Crystal; Space group; Method; Result
trigonal Ta₃Te₄Se₂; P3m1; r2SCAN+rVV10; "closest Ta–Se contact distance 2.64 Å; closest Ta–Te contact distance 2.78 Å"
hexagonal Zr₄GaC₂S; P6̄m2; r²SCAN; "closest Zr–C contact distance 2.31 Å; closest Zr–S contact distance 2.68 Å; closest Zr–Ga contact distance 2.98 Å"
Ba2CaBiO6; R-3; r²SCAN; "closest Bi–O contact distance 2.09 Å; closest Ca–O contact distance 2.28 Å; closest Ba–O contact distance 2.76 Å"
Cs4Na2BiAs; P-6m2; r2SCAN+rVV10; "closest Na–As contact distance 3.27 Å; closest Na–Bi contact distance 3.27 Å; closest Cs–As contact distance 3.79 Å; closest Cs–Na contact distance 3.79 Å"